DFT results

Formula & Case & Theory & Remark & Average Born effective charge of Zr along the a axis [e] & Mean Zr BEC along b [e] & Site-averaged BEC of Zr along c [e] & Average Born effective charge of O along the a axis [e] & Mean O BEC along b [e] & Site-averaged BEC of O along c [e] \\
\hline
(111)-oriented CaTiO$_3$/CaZrO$_3$ perovskite superlattice & 2 and 2 cation planes in turn, stress-free, space group Pc, pseudocubic axes a ≤ b ≤ c & PBEsol on r2SCAN+rVV10 geometries & not checked against measurements & 6.11 & 6.21 & 6.21 & -2.89 & -2.92 & -2.92 \\